Calculated properties

With r2SCAN+rVV10, we obtain for a rhombohedral RbLuO2 (10-14)/rhombohedral GeTe (11-20) stack a work of separation of 0.62 J/m², a shortest distance across of 1.81 Å and an interface dipole of -2.30 eV. With r2SCAN+rVV10, we obtain for a face-centered cubic Al (100)/cubic antiperovskite Na3OCl (100) stack (remark: this method failed a lab check: work of separation) a work of separation of 1.29 J/m². With r2SCAN+rVV10, we obtain for a hexagonal Ho (0001)/hexagonal ZrB2 (10-11) stack a work of separation of 3.22 J/m², a shortest distance across of 2.56 Å and a contact potential of -0.81 eV. Calculations on P42/mnm RuO2(110) on I-42m Cu2CdGeTe4(001) with r2SCAN+rVV10 (remark: this method failed a lab check: work of separation) yield a work of separation of 0.87 J/m².